Calculated properties

- InSi₂Te₇ glass: r²SCAN with HSE06's shift (remark: a learned potential made the glass) refractive index (1550 nm) 3.318
- Si₂₀.₅Al₁₅.₄O₆₄.₁ glass: r2SCAN (remark: a learned potential made the glass) static dielectric constant ε0 5.32
- (Al₀.₅Sc₀.₅)₂O₃ glass: r2SCAN (remark: a learned potential made the glass) static dielectric constant ε0 13.5
- Al₂₀Si₁₁.₅Hf₉.₄O₃₃.₇N₂₅.₄ glass: r2SCAN (remark: a learned potential made the glass) static dielectric constant ε0 12.8
- Zn₂₀.₉Hf₁₁.₇In₉.₂O₅₈.₂ glass: r²SCAN with HSE06's shift (remark: a learned potential made the glass) refractive index (633 nm) 2.050
- (B₀.₆₁Y₀.₃₉)₂O₃ glass: r²SCAN with HSE06's shift (remark: a learned potential made the glass) calculated Tauc gap energy ET 6.45 eV, refractive index (633 nm) 1.740
- amorphous Al53Mg47 oxynitride with 7% N: r²SCAN with HSE06's shift (remark: a learned potential made the glass) calculated Tauc gap energy ET 4.32 eV, refractive index (633 nm) 1.694
- (Zn₀.₇₈Mg₀.₂₂)O glass: r2SCAN (remark: a learned potential made the glass) static dielectric constant ε0 11.2
- Si₁₂.₆Al₁₂.₂Ti₇.₇P₂.₄O₆₅ glass: r²SCAN+rVV10 (remark: a learned potential made the glass) mass density (ρ) 2.789 g/cc, Young's modulus 83.2 GPa, mean cationic coordination number ⟨CN⟩ 4.30, bond length averaged over all bonds 1.740 Å, formation energy per atom (E_form) -3.05 eV atom⁻¹
- amorphous Ta51Ba23Si15Zr11 oxide: r2SCAN (remark: a learned potential made the glass) static dielectric constant ε0 14.1
- indium-germanium-selenium glass (19 at.% In, 47 at.% Ge and 34 at.% Se): r²SCAN with HSE06's shift (remark: a learned potential made the glass; this method failed a lab check: Tauc gap, between like materials) calculated Tauc gap energy ET 0.492 eV
- amorphous Si86Ti9Sc5 oxide: a learned potential mass density (ρ) 2.284 g/cc, total atom concentration 65.68 atoms/nm³, mean cationic coordination number 4.079